crystal, space group, system, theory, remark, lowest optical phonon at the zone centre (negative if imaginary) [cm⁻¹]
ScBN2, P3m1, -, PET-OMAD-S (machine-learned potential), -, 103.9
orthorhombic perovskite barium metatitanate, -, "+2.4% biaxial strain in the (100) plane, other dimensions held", DFT-PBE, -, 63.62
Lu (lutecium), "P6₃/mmc, No. 194", -, DFT-r2SCAN, "doubtful: the pseudopotential, basis or grid may have caused an error", 72.62
SnSi₅, "Imm2, No. 44", -, GFN1-xTB (tight binding), -, 74.24
ordered CdSe₀.₅S₀.₅, "P4̄m2, No. 115", +2% uniaxial strain along [100], DFT-PBEsol, -, 45.88
ordered Ge₀.₄Si₀.₆O₂, "C2, No. 5", -, MACE-MPA-0 (machine-learned potential), -, 34.22
InGa2P3, I-4m2, -1.2% uniaxial strain along [100], DFT-PBEsol, -, 71.12
sellaite (magnesium difluoride), -, -, PET-OMat-S (machine-learned potential), -, -37.39
ordered In₀.₂₅Al₀.₇₅As, "P4̄m2, No. 115", on the lattice of GaAl3As4, PET-OMAD-S (machine-learned potential), -, 45.03
Ta₃Nb₄C₇, "C2/m, No. 12", -, MACE-MPA-0 (machine-learned potential), -, 89.91
YScN₂, "P4/mmm, No. 123", +1% uniaxial strain along [110], SevenNet-0 (machine-learned potential), -, 147.2
antifluorite dilithium oxide, -, -, LAK, doubtful, 339.4